First-principles data

[r²SCAN] O-vacancy defect in a-InGaZnO₄ cooled at 3 K ps⁻¹, mean value over the sites (remark: a learned potential made the glass; not checked against measurements; the RPA puts such levels lower in energy; leaves out sites that trap nothing, so probably too deep for the whole film; some of its traps are shallow in r2SCAN, and may ionise in a larger cell): (0/+2) CTL below the CBM = -0.28 eV, CTL (+2/0) depth from the CBM, including any downhill hop at each charge = -0.42 eV, E_C − ε(+2/0), both charge states at one site = -0.07 eV